Simulation summary

Crystal; Space group; System; Method; Remark; Result
a-HfO2 with an OH site density of 6.7 sites/nm²; -; "reaction O-H* + Hf(NMe2)4 → O-Hf(NMe2)3* + HNMe2 (Hf(NMe2)4 = tetrakis(dimethylamido)hafnium) at a full inhibitor layer of hexafluoroacetylacetone (enol) (bound by Hhfac + OH* → C5HO2F6* + H2O; 2.5 per nm²), 1.19 nm² supercell"; rev-vdW-DF2//r²SCAN+rVV10; "not checked against measurements; a surface atom is drawn up, over an unknown barrier; an unconfirmed saddle; one patch of a glass that a learned potential made"; "transition-state energy relative to the separated reactants 1.76 eV; Ea from the adsorbed state 2.30 eV; TS energy on the inhibited surface relative to that on the uninhibited surface, each at its best site 3.43 eV"
cubic InP; F-43m, no. 216; substitutional Nb on the In site (Nb_In), optimal growth conditions for doping, Nb at -1.54 eV and In at 0 eV on a chemical-potential scale where the pure elements are 0; r²SCAN+rVV10 with HSE06 band edges; not checked against measurements; "E_f(q = +2, EF = E_VBM) 1.55 eV; E_f(q = +1, EF = E_VBM) 1.87 eV; E_f(q = 0, EF = E_VBM) 2.53 eV; E_f(q = -1, EF = E_VBM) 4.45 eV; E_form (EF at midgap) 2.53 eV"
amorphous Al2O3 with 7.2 F per nm²; -; intact adsorbed CoCp(CO)2, coverage 0.90 per nm²; r²SCAN on r²SCAN+rVV10 geometries; "one small patch, and a learned potential made the glass; the surface is metastable, as it has a lower form; a bond of the surface opens"; vacuum level with the adsorbate relative to that of the adsorbate-free surface -0.92 eV
clean (110) surface of tungsten; -; "HfCl4 adsorbed on a full inhibitor layer of benzenethiol (bound by PhSH → C6H5* + S* + ½ H2; 2.0 per nm²), in-plane cell area 1.48 nm², pressure of the gas 10 Pa"; transition-state theory on optB88-vdW//r²SCAN+rVV10; "not checked against measurements; with estimated vibrations"; log10 of the equilibrium site occupancy (fraction of sites) by the intact molecule at 250 °C, neglecting reactions -2.9
bare Mo(110); -; "reaction MoOCl4 → MoOCl3* + Cl* at a full inhibitor layer of butanethiol (bound by BuSH → C4H9S* + ½ H2; 5.9 per nm²), less one molecule per cell,, 1.54 nm² cell, gas at 10 Pa"; transition-state theory on rev-vdW-DF2//r²SCAN+rVV10; "not checked against measurements; an unconfirmed saddle; its electronic state is in doubt; the inhibitors move aside, over an unknown barrier; the product can fall back, so it assumes a further step that takes 1 s; with estimated vibrations"; "lg(r_net / s⁻¹) per site, competing pathways excluded, T = 250 °C 0.2; lg(r_net / s⁻¹) per site, competing pathways excluded, T = 400 °C 0.2; lg(r_net / s⁻¹) per site, competing pathways excluded, T = 550 °C 0.1"
gas-phase formation of Ti(SiH3)Cl3 and SiH3CH3 from Ti(CH3)Cl3 and Si2H6 by silylation; -; -; CCSD(T)//ωB97X-D3(BJ); "not checked against measurements; a lower saddle may exist; its basis overbinds saddles with such heavy atoms, so the barrier is probably too low"; H(TS) − H(separated reactants) at 298 K on the singlet (S = 0) surface 147.4 kJ/mol
α-cristobalite SiO2(101) slab bearing 4.9 single silanols (≡Si-OH) per square nanometer of surface; -; "band of the C-C stretch of CH bonded to two C and Hf (mixed with the bend of CH bonded to two C and Hf; C-C stretch of CH3 bonded to C; the 3rd highest in wavenumber of 3 such; 2 modes per cell) at the reacting site after the step O-H* + Hf(MeCp)2Me(OMe) → O-Hf(MeCp)2(OMe)* + CH4, cell area 1.6 nm²"; r²SCAN+rVV10; "such values missed their lab check in r2SCAN+rVV10; the product may have lower forms"; "intensity-weighted mean harmonic frequency 1265 cm-1; harmonic wavenumber after deuteration (H → D) 1219 cm-1"
amorphous mixed oxide of indium, gallium and zinc in the atomic proportions 1:1:4; -; "Ga atom (bonded to 4 O; 2.50 Å from the defect) at interstitial H (charge -1; as a hydroxyl; nearest metals Ga at 2.5 Å, Zn at 2.6 Å, Zn at 2.6 Å, In at 2.6 Å and Zn at 2.7 Å)"; DFT-r2SCAN; "not checked against measurements; a learned potential made the glass; it may ionize in a larger cell; metals trap two of the electrons, and in HSE06 such forms are almost never as stable as charge +1; without the cell's charged background, about 0.2 eV higher per unit of positive charge; with the core hole its sign may differ"; "initial-state Ga 1s core-level binding energy shift relative to the Ga average in the defect-free film 0.09 eV; ΔEB(Ga 1s, initial state) with respect to the same site in the defect-free cell 0.01 eV"
amorphous mixed oxide of indium, gallium and zinc in the atomic proportions 1:2:1; -; "Zn atom (bonded to 4 O; to 5 O without the defect; 2.24 Å from the defect) at an O vacancy (charge +2; the missing O was bonded to 2 Ga and 1 Zn; nearest metals Zn at 2.2 Å, Ga at 2.3 Å, Ga at 2.3 Å, Ga at 3.0 Å and Ga at 3.2 Å)"; DFT-r2SCAN; "not checked against measurements; a learned potential made the glass; without the cell's charged background, about 0.2 eV higher per unit of positive charge; with the core hole its sign may differ"; "initial-state Zn 1s core-level binding energy shift relative to the Zn average in the defect-free film 0.54 eV; ΔEB(Zn 1s, initial state) with respect to the same site in the defect-free cell 0.67 eV"
H3PO4-assisted hydrolysis of the Si–O bond in Si(OH)3-OAl(OH)2(H2O) (aluminum silicate cluster model) in aqueous solution; -; 3 additional explicit water molecules, 1 M etchant, associative mechanism; ωB97M-V/C-PCM//B3LYP-D4; "this method missed its lab check; in ωB97M-V/SMD it lies below a neighboring minimum, so is no barrier from that side; includes the metal's uptake of water; the metal may hold too few waters; forms with a further bridge, which can be much lower, were left out"; G_rel of the 2nd TS (H transfer, 25 °C, reference: reactants at infinite separation) 55.0 kJ/mol
Al-terminated CsCl-type NiAl(100) with one adsorbed C atom per cell; -; 131 Å² surface cell; LAK + Boltzmann transport; the same calculation in r2SCAN missed its lab check on pure metals; "degree of diffuse electron scattering, 1 - p (0 when purely specular) 0.440; surface-scattering contribution to the resistivity–thickness product per surface, thick-film limit 4.97 μΩ cm nm; diffuse scattering cross-section per defect, σ_diff 54.9 Å²; Δ(ρt)/nd with nd in nm⁻² (clean surface as reference) 6.20 μΩ cm nm"
an intermediate of the gas-phase ligand exchange TaI5 + AlH(CH3)2 → TaHI4 + Al(CH3)2I; -; singlet, with both the old and the new bonds; r²SCAN-D4//ωB97X-D3(BJ); not checked against measurements; relative enthalpy ΔH at 298 K (isolated reactants taken as zero) -131.3 kJ/mol
BAs; F-43m, no. 216; tensile loading in the [110] direction, uniaxial stress state; HSE06 on r²SCAN geometries; on a coarse k-mesh that may miss the band edges; Eg at the highest stress reached with r2SCAN 0.00 eV
bare Ru(0001); -; "reaction Ru(PhEt)(Et-chd) → Ru(PhEt)* + Et-chd* (Ru(PhEt)(Et-chd) = (1-ethyl-1,4-cyclohexadiene)(ethylbenzene)ruthenium) at a full inhibitor layer of butanethiol (bound by BuSH → C4H9S* + ½ H2; 5.7 per nm²), 1.57 nm² cell, gas at 10 Pa"; transition-state theory on r²SCAN+rVV10; "not checked against measurements; a surface atom is drawn up, over an unknown barrier; from a constrained structure, not a true saddle; its electronic state is in doubt; the final products' energy is unknown; with estimated vibrations"; "lg(r_net / s⁻¹) per site, competing pathways excluded, T = 150 °C -87.6; lg(r_net / s⁻¹) per site, competing pathways excluded, T = 250 °C -70.9; lg(r_net / s⁻¹) per site, competing pathways excluded, T = 350 °C -59.6"
amorphous mixed oxide of indium, gallium and zinc in the atomic proportions 2:1:3; -; "Zn atom (bonded to 4 O; 2.93 Å from the defect) at interstitial H (charge +1; as a hydroxyl; nearest metals Zn at 2.3 Å, Zn at 2.3 Å, Zn at 2.7 Å, Zn at 2.7 Å and Ga at 2.8 Å)"; DFT-r2SCAN; "such values missed their lab check; a learned potential made the glass"; "nuclear quadrupole coupling constant C_Q of ⁶⁷Zn -22.9 MHz; electric field gradient asymmetry parameter 0.26"
a free-standing (010) film of 10 cation layers cut from β (C2/m) Ga2O3; -; indexed on a 12.2 × 3.0 × 5.8 Å cell, with 10 H2O taken up on each face per 69 Å² cell; r²SCAN on r²SCAN+rVV10 geometries; not checked against measurements; energy relative to the bulk β (C2/m) phase and free H2O at 0 K -211.1 meV per cation
gallium arsenide GaAs; F-43m, no. 216; Sb_As at the (111) intrinsic stacking fault, in the q = 0 charge state; PBEsol on rescaled r²SCAN geometries (VASP); not checked against measurements; E_seg at the site nearest the fault plane, negative for binding -0.025 eV
Si-terminated bare CoSi2(111) surface (outermost trilayer Si-Co-Si); -; "surface Si atom (bonded to 3 Co, and to O of the adsorbate; level with the adsorbate-free surface's top heavy atom) beside intact adsorbed NO, surface concentration Γ = 0.91 nm⁻²"; r²SCAN ΔSCF on r²SCAN+rVV10 geometries; its lab check passed, but had no case like this; "Si 2p3/2 binding energy (referenced to the Fermi level, calibrated to one measured line) 99.48 eV; EB(Si 2p3/2) − EB(substrate Si 2p3/2) 0.09 eV; initial-state component of the Si 2p3/2 binding energy shift with respect to the substrate line 0.16 eV; final-state contribution to the Si 2p3/2 core-level shift relative to the substrate peak -0.07 eV"
amorphous In-Ga-Zn oxide (In:Ga:Zn = 5:1:6); -; Zn atom (bonded to 4 O at 1.90 to 2.42 Å), defect-free, quenched sample 3; DFT-r2SCAN; "such values missed their lab check; a learned potential made the glass"; "nuclear quadrupole coupling constant C_Q of ⁶⁷Zn 42.6 MHz; electric field gradient asymmetry parameter 0.18"
Si; Fd-3m, no. 227; O_Si at the (111) intrinsic stacking fault, in the q = 0 charge state; HSE06 on r²SCAN geometries (VASP); not checked against measurements; E_seg at the site nearest the fault plane, negative for binding -0.033 eV
clean Si(001)-2×1, strained by +3.0% in its plane; -; reaction 2 P (top layer) → P2(g) + a dimer vacancy (desorption of a group V dimer) at the two atoms of one dimer (bare P and bare P), 2.51 nm² cell; r²SCAN+rVV10; "not checked against measurements; no saddle was found"; "activation barrier relative to the start of the reaction pathway 5.10 eV; overall reaction barrier, maximum energy rise from any state to a subsequent state, including product desorption 5.10 eV"
Sb_S in free-standing monolayer 2H-WS2; -; -; dielectric-dependent range-separated hybrid r²SCAN; -; "most stable charge state for EF at midgap -1 e; highest stable charge state 1 e; most negative stable charge state -1 e"
the gas-phase reaction Sn(NEt2)2 → SnH(NEt2) + EtN=CHMe; -; -; ωB97M-V//PBE0-D3(BJ); not checked against measurements; "ΔH(298 K) of reaction 100.5 kJ/mol; Gibbs free energy change of the reaction at 298 K and 1 bar 42 kJ/mol; Gibbs free energy change of the reaction at 500 K and 1 bar -1 kJ/mol; Gibbs free energy change of the reaction at 700 K and 1 bar -43 kJ/mol"
gas-phase reaction SrH2 → SrH + H; -; -; ωB97M(2)//PBE0-D3(BJ); not checked against measurements; bond dissociation energy at 298 K (as an enthalpy) 227.1 kJ/mol
gas-phase reaction Ti(SH)4 → Ti(SH)3 + SH; -; -; PBE0-D3(BJ); -; "reactant Ti-S distance to the leaving group 2.269 angstrom; total Wiberg-Mayer bond order to the dissociating ligand 1.10; relaxed bond force constant k_relaxed for the bond that dissociates 204 N/m; Q_Bader(L), L = leaving ligand, reactant geometry -0.47 e; electronic dissociation energy to unrelaxed fragments 326 kJ/mol"
a free-standing (101) film of 8 cation layers cut from polar orthorhombic (Pca21) ZrO2; -; polar axis c, with 1 × (OH⁻ added on the positive face and H⁺ added on the negative face) per 37 Å² cell; PBEsol on r²SCAN+rVV10 geometries; not checked against measurements; "surface energy (mean of both faces, relative to the crystal and free H2O at 0 K) 1.14 J/m2; E_form from bulk monoclinic P21/c and free molecular H2O at 0 K 383.1 meV per cation; parent bulk phase energy with the monoclinic (P21/c) bulk set to zero 52.3 meV per cation; H2O adsorption energy per pair of charges placed on the faces, relative to the clean slab (negative if exothermic) -2.963 eV"
H_i in a-In2O3; -; 180-atom supercell, sample 7; DD-PBE0; "a learned potential made the glass; the activation energy is too high, to judge by measurements"; long-range Em from the lowest-energy site in the +1 charge state 1.30 eV
gaseous ZrO; -; name: zirconium monoxide; B2GP-PLYP-D3(BJ)//ωB97X-D3(BJ); a ground state's spin is unsure; singlet–triplet splitting ΔEST (triplet minus singlet, no ZPE) 0.09 eV
gaseous Mo(NtBu)(NMe2)⁺; -; triplet, cation of: (tert-butylimido)(dimethylamido)molybdenum; ωB97X-D3(BJ); a ground state's spin is unsure; "Hirshfeld partial charge on molybdenum 0.86 e; Hirshfeld charge on the NtBu ligand 0.04 e; Hirshfeld charge of the dimethylamido group 0.10 e; Hirshfeld spin population on the Mo atom 2.06; net spin on the NC(CH₃)₃ ligand by Hirshfeld partitioning -0.12; NMe2 Hirshfeld spin population 0.06"
interstitial silver near the interface between amorphous HfO2 and the underlying amorphous In3GaZn2O8; -; 0.5 Å into the amorphous In3GaZn2O8 from interface 2, bonded to 4 O at charge +3, bonded to 3 O + 1 Zn at charge +1; DFT-r2SCAN; "one site in one model; shallow levels aren't counted; includes a wider rearrangement of the stack"; "stable charge state q at EF = EV (amorphous In3GaZn2O8) 3 e; stable charge state with the Fermi level at the conduction band minimum of a-In3GaZn2O8 1 e"
amorphous InGaZnO4 (cooled at 270 K/ps); -; "Ga atom (bonded to 4 O; 3.11 Å from the defect) at an O vacancy holding one H (charge -1; as H on metal; the missing O was bonded to 2 In, 1 Ga and 1 Zn; nearest metals Zn at 1.8 Å, In at 1.8 Å, Ga at 1.9 Å, In at 2.7 Å and Ga at 3.3 Å)"; DFT-r2SCAN; "such values missed their lab check; a learned potential made the glass; it may ionize in a larger cell; metals trap two of the electrons, and in HSE06 such forms are almost never as stable as charge +1; includes a lasting rearrangement of the glass"; "⁷¹Ga NMR quadrupolar coupling parameter C_Q -13.5 MHz; electric field gradient asymmetry parameter 0.48"
gaseous PdOF⁻; -; triplet, anion of: fluorooxopalladium; B2GP-PLYP-D3(BJ)//ωB97X-D3(BJ); the singlet is spin-contaminated, so the true gap is probably about twice this; singlet–triplet electronic energy gap (ES − ET) 0.31 eV